* CsHO (Cmc21): HSE06 hybrid DFT calculated band-gap energy 5.42 eV